* CuZn3Te4 in Pmn21, no. 31: DFT-PBE density 5.62 g/cm³, energy above competing phases 43 meV/atom, cohesive energy 2.39 eV/atom, states at Fermi level 0.42 per eV per atom
* (111)-oriented silicon with 66.7% H and 33.3% Cl surface coverage at +2% strain: VASP (HSE06) electron affinity 4.44 eV
* CuGaO2, doped with 10^20.55 cm⁻³ Mg, grown at 570 °C with anion share 0.7 and copper share 1: our DFT code (r2SCAN) (remark: an upper limit) log10 of the compensating charge per cm³ 12
* LaYRu4 in P-3m1: DFT-PBE net moment 0.00 μB/atom
* MgRu2Sb in Fm-3m, no. 225: DFT (r2SCAN) net moment 0.00 μB/atom
* Mo3P7 in Im-3m: DFT (r2SCAN) volume 15.2 Å³/atom
* NdInTe4 in P4/nbm, no. 125, face: (0 0 1): a learned potential, on slabs that it relaxed and DFT didn't mean surface energy of the equilibrium shape, from slabs that a learned potential relaxed and DFT didn't 0.40 J/m², share of the equilibrium shape on its main form of face, from slabs that a learned potential relaxed and DFT didn't 45 %, flatness of the equilibrium shape, from slabs that a learned potential relaxed and DFT didn't 1.79, elongation of the equilibrium shape, from slabs that a learned potential relaxed and DFT didn't 1, sphericity of the equilibrium shape, from slabs that a learned potential relaxed and DFT didn't 0.85, share of the equilibrium shape on {001}, from slabs that a learned potential relaxed and DFT didn't 45 %
* Th2PtSnGe2 in Imm2, (112) surface: r2SCAN+rVV10 surface energy 0.99 J/m2
* BaRh2(10-11) surface in P6/mmm, no. 191: DFT-PBE work function 3.46 eV
* ThGa in Cmcm, no. 63: DFT-PBE energy of formation -0.53 eV/atom
* Ag2SiSe3 in P1: hybrid DFT (HSE06) theoretical band gap 2.06 eV
* TmAgO2 in R-3m, no. 166: DFT (r2SCAN) energy of formation -2.57 eV/atom
* KSrSb in P63/mmc, no. 194: r2SCAN+rVV10 energy of formation -0.99 eV/atom
* HfTi2 in P6/mmm, no. 191: DFT (r2SCAN) theoretical band gap 0.00 eV
* Ca3Au4(10-11) surface in R-3, no. 148: DFT-PBE surface energy 0.70 J/m2
* BaCS3 in Pna21, no. 33: r2SCAN+rVV10 energy of formation -0.92 eV/atom